{"formula": "cubic Y2O3", "sg": "Ia-3", "case": "W interstitial (W(i))", "xc": "r2SCAN", "Bader charge of the W atom in charge state +6 [e]": 3.03, "Bader charge of the W atom in charge state +5 [e]": 2.68, "Bader charge of the W atom in charge state +4 [e]": 2.27, "Bader charge of the W atom in charge state +3 [e]": 1.81, "Bader charge of the W atom in charge state +2 [e]": 1.40, "Bader charge of the W atom in charge state +1 [e]": 1.01}
{"formula": "zinc blende ZnSe", "case": "W interstitial (W(i))", "xc": "r2SCAN", "Bader charge of the W atom in charge state +3 [e]": 1.15, "Bader charge of the W atom in charge state +2 [e]": 0.91, "Bader charge of the W atom in charge state +1 [e]": 0.69, "Bader charge of the W atom in charge state 0 [e]": 0.46}
{"formula": "cubic Sc2O3", "sg": "Ia-3", "case": "substitutional W impurity at the Sc site (WSc), substitutional site 8a, coordination number 6 with O ligands, mean bond length at the site 2.12 Å", "xc": "r2SCAN", "Bader charge of the W atom in charge state +3 [e]": 3.19, "Bader charge of the W atom in charge state +2 [e]": 2.82, "Bader charge of the W atom in charge state +1 [e]": 2.42, "Bader charge of the W atom in charge state 0 [e]": 1.98, "Bader charge of the W atom in charge state -1 [e]": 1.64}
{"formula": "trigonal Te", "sg": "P3121", "case": "W interstitial (W(i))", "xc": "r²SCAN+rVV10", "Bader charge of the W atom in charge state +3 [e]": 0.82, "Bader charge of the W atom in charge state +1 [e]": 0.74, "Bader charge of the W atom in charge state -1 [e]": 0.72}
{"formula": "h-BN", "case": "W interstitial (W(i))", "xc": "r²SCAN+rVV10", "Bader charge of the W atom in charge state +3 [e]": 1.76, "Bader charge of the W atom in charge state +2 [e]": 1.43, "Bader charge of the W atom in charge state +1 [e]": 1.13, "Bader charge of the W atom in charge state 0 [e]": 0.74}
{"formula": "diamond cubic Si", "case": "W interstitial (W(i))", "xc": "r2SCAN", "remark": "may be far off, from a poor partition", "Bader charge of the W atom in charge state +2 [e]": 0.28, "Bader charge of the W atom in charge state +1 [e]": 0.14, "Bader charge of the W atom in charge state 0 [e]": 0.06}
{"formula": "As2Se3", "sg": "C2/m", "case": "W on As's site, on the 4i site with 6 Se neighbours at a mean 2.68 Å", "xc": "r²SCAN+rVV10", "remark": "this charge state isn't settled", "Bader charge of the W atom in charge state -1 [e]": 1.26, "Bader charge of the W atom in charge state -3 [e]": 1.24}
{"formula": "tetragonal GeO2", "case": "W interstitial (W(i))", "xc": "r2SCAN", "remark": "this charge state isn't settled", "Bader charge of the W atom in charge state +3 [e]": 2.32, "Bader charge of the W atom in charge state +2 [e]": 1.97}
{"formula": "ferroelectric LiNbO3", "sg": "R3c", "case": "W on Li's site", "xc": "r2SCAN", "remark": "this charge state isn't settled", "Bader charge of the W atom in charge state +3 [e]": 2.65, "Bader charge of the W atom in charge state +2 [e]": 2.39, "Bader charge of the W atom in charge state +1 [e]": 2.19}
{"formula": "α-Ga2O3", "sg": "R-3c", "case": "interstitial W", "xc": "r2SCAN", "Bader charge of the W atom in charge state +6 [e]": 3.13, "Bader charge of the W atom in charge state +5 [e]": 2.76, "Bader charge of the W atom in charge state +4 [e]": 2.42, "Bader charge of the W atom in charge state +3 [e]": 2.11, "Bader charge of the W atom in charge state +2 [e]": 1.65}
{"formula": "tetragonal GeSi3", "sg": "P-4m2", "case": "substitutional W impurity at the Ge site (WGe), chemically ordered alloy", "xc": "r2SCAN", "remark": "may be far off, from a poor partition", "Bader charge of the W atom in charge state 0 [e]": 0.20, "Bader charge of the W atom in charge state -1 [e]": 0.13}